Simulation summary

Crystal & Space group & System & Method & Remark & Result \\
\hline
monoclinic zirconia & - & substitutional strontium impurity at the zirconium site neighboring a substitutional carbon impurity at the oxygen site, charge -1, spin 1/2, on the O site with 3 Zr at a mean 2.09 Å, about C1 symmetry, nucleus: Zr with 6 O at 2.04 to 2.32 Å and 1 C at 2.27 Å, 2.27 Å from the atom with the most spin & r²SCAN on HSE06 geometries & the sign means little, as η is near 1 & quadrupole coupling eQVzz/h of ⁹¹Zr 30.3 MHz \\
HfZrO4 & Pc & N on O's site next to Y on Hf's site, polar orthorhombic phase, Hf and Zr in alternate (001) planes, charge +3, spin 1/2, on the O site with 2 Hf and 1 Zr at a mean 2.11 Å, about C1 symmetry, nucleus: Zr with 6 O at 1.99 to 2.24 Å and 1 N at 2.26 Å, 2.26 Å from the atom with the most spin & DD-PBE0 on HSE06 geometries & - & quadrupole coupling eQVzz/h of ⁹¹Zr 55.3 MHz; net spin on the atom (in its Voronoi cell) 0.020 electrons \\
tetragonal zirconium silicate (ZrSiO4) & I41/amd, No. 141 & substitutional phosphorus impurity at the silicon site neighboring a substitutional aluminum impurity at the silicon site, charge +1, spin 1/2, about Cs symmetry, nucleus: Zr with 8 O at 2.12 to 2.34 Å, 2.34 Å from the atom with the most spin & DD-PBE0 on HSE06 geometries & - & quadrupole coupling eQVzz/h of ⁹¹Zr -21.1 MHz; net spin on the atom (in its Voronoi cell) -0.010 electrons \\
monoclinic hafnium oxide & - & substitutional zirconium impurity at the hafnium site neighboring a substitutional scandium impurity at the hafnium site, charge 0, spin 1/2, about C1 symmetry, nucleus: Zr with 7 O at 2.02 to 2.28 Å, part of the defect, 3.77 Å from the atom with the most spin & HSE06 hybrid DFT & - & quadrupole coupling eQVzz/h of ⁹¹Zr -23.4 MHz; field-gradient asymmetry η 0.12; net spin on the atom (in its Voronoi cell) -0.001 electrons; net d spin on the atom (in its PAW sphere) -0.001 electrons \\